- melt-quenched amorphous InGaZnO4 (quench rate 270 K/ps), O atom (bonded to 1 In, 1 Ga and 1 Zn; 2.73 Å from the defect) at an O vacancy holding one H (charge -1; as H on metal; the missing O was bonded to 1 In, 1 Ga and 2 Zn; nearest metals Zn at 1.8 Å, In at 2.0 Å, Ga at 2.2 Å, Zn at 2.3 Å and In at 3.4 Å): r2SCAN (remark: such values missed their lab check; a learned potential made the glass; it may ionize in a larger cell; metals trap two of the electrons, and in HSE06 such forms are almost never as stable as charge +1; includes a lasting rearrangement of the glass) nuclear quadrupole coupling constant C_Q of ¹⁷O 5.59 MHz, asymmetry parameter η of the electric field gradient tensor 0.26